First-principles data

At the r2SCAN meta-GGA level, substitutional zinc on the iron site (Zn(Fe)) (site 6 of 7) in MnFe7Pt3Ni3 (P4mm, #99) (doped with 7.14% zinc) shows an electronic DOS in a window of about ±0.4 eV centered on the Fermi energy of 0.637 states/eV per atom, a spin polarization near E_F of -55.29 %, a M_tot per cell of 52.83 μB and a maximum spin magnetic moment on a single atom of 3.541 μB.
According to BEEF-vdW, substitutional lithium on the nickel site (Li(Ni)) (site 2 of 2) in FeCoNiB3 (Cm, #8) (substituted fraction x = 1/6) has an electronic DOS in a window of about ±0.4 eV centered on the Fermi energy of 0.477 states/eV per atom, a spin polarization near E_F of -7.44 %, a M_tot per cell of 6.493 μB and a maximum spin magnetic moment on a single atom of 1.278 μB.